Crystal, Space group, Theory, Formation energy per atom [eV/atom]
F4KSb, P-42_1m, r2SCAN+rVV10, -2.75